First-principles data

In1 N1 Sc1 Zr2 (space group No. 123)
functional: r2SCAN
bare intraband plasma frequency ħω_p: 3.38 eV
minimum Drude plasma frequency over polarization directions: 3.12 eV
energy of the lowest-lying plasmon: 13.14 eV
solar absorptivity of the opaque material: 49 %
visible light transmittance of a 10 nm film: 17 %
hyperbolic spectral bandwidth Δ(ħω): 0.00 eV